First-principles data

MgLiP (F4̄3m, no. 216), using the LiMgAs cell parameters
functional: HSE06 hybrid DFT
calculated lowest direct bandgap: 2.796 eV